Formula	Space group	Theory	Result
Al₂Ga₂AgY	P3̄m1	r2SCAN	interband ε2 (0.5 eV) 68; interband ε2 (0.75 eV) 57; interband ε2 (1 eV) 43; interband ε2 (1.25 eV) 38; interband ε2 (1.5 eV) 34; interband ε2 (2 eV) 27
In₃ZnPd₃	R3̄m	r2SCAN	field gradient Vzz (Pd) 2.13 ×10²¹ V/m²; field gradient's asymmetry (Pd) 0.38; quadrupole coupling size (Pd) 34.1 MHz; highest NQR line (Pd) 9.95 MHz; field gradient Vzz (Zn) 4.93 ×10²¹ V/m²; field gradient's asymmetry (Zn) 0.00
BiCsP₂S₆	P2₁	r2SCAN+rVV10	volume 26.3 Å³/atom
Au₃Pd₂Mg₃	Pmmm	r2SCAN	permittivity at 633 nm (ε1) -9.0; permittivity at 633 nm (ε2) 12
Au₄LaCa₂Ba	R3̄m	r2SCAN	electrons per atom (filled shells, Au 5d) 9.8; band centre from the Fermi level (filled shells, Au 5d) -4.69 eV
Mg(H₂PO₄)₂·4H₂O	P1̄	r2SCAN+rVV10	mean Bader basin volume (Mg) 4.6 Å³; mean Bader basin volume (H) 1.6 Å³; mean Bader basin volume (P) 2.8 Å³; mean Bader basin volume (O) 16.7 Å³
CrBi₃O₇	C222₁	r2SCAN+U	mean Bader charge (Bi) 2.08 e; mean Bader charge (Cr) 2.01 e; mean Bader charge (O) -1.18 e
ZnPt₆Zr	P4/mmm	r2SCAN	states at Fermi level with spin-orbit coupling 0.70 per eV per atom; cohesive energy with spin-orbit coupling 5.49 eV/atom
InZn₅Y₆	Immm	r2SCAN	mean interband ε2 from 800 to 2500 nm 15
HfCuF₆	I4/mmm	r2SCAN+U	nearest neighbours (Cu–F) 1.90 Å; nearest neighbours (Hf–F) 1.99 Å
C₃H₆AuIN₂S	P2₁/c	r2SCAN+rVV10	quadrupole coupling size (I) 931 MHz; highest NQR line (I) 279 MHz
Al₅GaTi₂	Pbam	r2SCAN	formation energy -0.40 eV/atom